Simulation summary

With PBEsol's harmonic phonons, we obtain for NaGeB3 [R-3m, #166] a band gap shift due to zero-point motion in a fixed cell of -190 meV and a fixed-cell bandgap shift ΔE_g at room temperature of -256 meV.